Simulation summary

DFT-r2SCAN gives CuIn2 in P4/mmm an electrical resistivity of a square nanowire 8 nm wide at 300 K (r2SCAN) of 22.8 μΩ cm.
DFT-r2SCAN gives Pd5ZnSe in P4/mmm, No. 123 an electrical resistivity of a square nanowire 8 nm wide at 300 K (r2SCAN) of 46.7 μΩ cm.
DFT-r2SCAN predicts that ThCoSi3 in I4mm, No. 107 has an electrical resistivity of a square nanowire 8 nm wide at 300 K (r2SCAN) of 33.8 μΩ cm.
DFT-r2SCAN gives NaMgHg2 in Fm-3m, No. 225 an electrical resistivity of a square nanowire 8 nm wide at 300 K (r2SCAN) of 22.1 μΩ cm.
DFT-r2SCAN gives tetratin triphosphide in R-3m, No. 166 an electrical resistivity of a square nanowire 8 nm wide at 300 K (r2SCAN) of 35.8 μΩ cm.
DFT-r2SCAN gives L12 LaSn3 in Pm-3m an electrical resistivity of a square nanowire 8 nm wide at 300 K (r2SCAN) of 39.3 μΩ cm.
DFT-r2SCAN gives NaSr4 in P6_3/mmc, No. 194 an electrical resistivity of a square nanowire 8 nm wide at 300 K (r2SCAN) of 52.9 μΩ cm.
DFT-r2SCAN gives Li2BeSi in R-3m an electrical resistivity of a square nanowire 8 nm wide at 300 K (r2SCAN) of 46.4 μΩ cm.
DFT-r2SCAN predicts that B2 ScRh in Pm-3m has an electrical resistivity of a square nanowire 8 nm wide at 300 K (r2SCAN) of 22.6 μΩ cm.
DFT-r2SCAN gives LiPt2In4 in P4/mmm, No. 123 an electrical resistivity of a square nanowire 8 nm wide at 300 K (r2SCAN) of 18.9 μΩ cm.
DFT-r2SCAN predicts that ScAgAu3 in Cm, No. 8 has an electrical resistivity of a square nanowire 8 nm wide at 300 K (r2SCAN) of 26.8 μΩ cm.
DFT-r2SCAN gives ScRhH3 in Cmcm, No. 63 an electrical resistivity of a square nanowire 8 nm wide at 300 K (r2SCAN) of 5.1 μΩ cm.
DFT-r2SCAN gives BaIr2Si2 in I4/mmm, No. 139 an electrical resistivity of a square nanowire 8 nm wide at 300 K (r2SCAN) of 25.9 μΩ cm.
DFT-r2SCAN predicts that KHg2 in Imma, No. 74 has an electrical resistivity of a square nanowire 8 nm wide at 300 K (r2SCAN) of 66.4 μΩ cm.
DFT-r2SCAN predicts that La3ThAs4 in Pm-3m, No. 221 has an electrical resistivity of a square nanowire 8 nm wide at 300 K (r2SCAN) of 50.3 μΩ cm.
DFT-r2SCAN predicts that KTi2CO2 in P-3m1, No. 164 has an electrical resistivity of a square nanowire 8 nm wide at 300 K (r2SCAN) of 32.8 μΩ cm.
DFT-r2SCAN gives BaAlSi in P-6m2, No. 187 an electrical resistivity of a square nanowire 8 nm wide at 300 K (r2SCAN) of 71.7 μΩ cm.
DFT-r2SCAN gives MgTi4C2S in P-6m2, No. 187 an electrical resistivity of a square nanowire 8 nm wide at 300 K (r2SCAN) of 27.0 μΩ cm.
DFT-r2SCAN predicts that SrIrGe3 in I4mm, No. 107 has an electrical resistivity of a square nanowire 8 nm wide at 300 K (r2SCAN) of 34.6 μΩ cm.
DFT-r2SCAN gives Sc2RuAg3 in P4/mmm, No. 123 an electrical resistivity of a square nanowire 8 nm wide at 300 K (r2SCAN) of 13.4 μΩ cm.
DFT-r2SCAN predicts that antiperovskite La3InN in Pm-3m, No. 221 has an electrical resistivity of a square nanowire 8 nm wide at 300 K (r2SCAN) of 58.1 μΩ cm.
DFT-r2SCAN predicts that Mg2Pt5Zn3 in Cmmm, No. 65 has an electrical resistivity of a square nanowire 8 nm wide at 300 K (r2SCAN) of 11.2 μΩ cm.
DFT-r2SCAN predicts that Pd5InP in P4/mmm, No. 123 has an electrical resistivity of a square nanowire 8 nm wide at 300 K (r2SCAN) of 34.6 μΩ cm.
DFT-r2SCAN predicts that AcGa2 in P6/mmm, No. 191 has an electrical resistivity of a square nanowire 8 nm wide at 300 K (r2SCAN) of 65.0 μΩ cm.
DFT-r2SCAN gives TiNbS2 in P-6m2, No. 187 an electrical resistivity of a square nanowire 8 nm wide at 300 K (r2SCAN) of 23.9 μΩ cm.
DFT-r2SCAN gives LuCu2Si2 in I4/mmm an electrical resistivity of a square nanowire 8 nm wide at 300 K (r2SCAN) of 33.6 μΩ cm.
DFT-r2SCAN predicts that LiPd2Ag2 in R-3m, No. 166 has an electrical resistivity of a square nanowire 8 nm wide at 300 K (r2SCAN) of 7.9 μΩ cm.
DFT-r2SCAN gives V4AlGeC2 in P-6m2, No. 187 an electrical resistivity of a square nanowire 8 nm wide at 300 K (r2SCAN) of 21.4 μΩ cm.
DFT-r2SCAN predicts that NaCu2Si in R-3m, No. 166 has an electrical resistivity of a square nanowire 8 nm wide at 300 K (r2SCAN) of 15.4 μΩ cm.
DFT-r2SCAN gives NaRe2O6 in Fm-3m, No. 225 an electrical resistivity of a square nanowire 8 nm wide at 300 K (r2SCAN) of 10.7 μΩ cm.
DFT-r2SCAN predicts that CsNi2Sb2 in C2/m, No. 12 has an electrical resistivity of a square nanowire 8 nm wide at 300 K (r2SCAN) of 57.3 μΩ cm.
DFT-r2SCAN gives ZrNi2Al5 in I4/mmm an electrical resistivity of a square nanowire 8 nm wide at 300 K (r2SCAN) of 26.1 μΩ cm.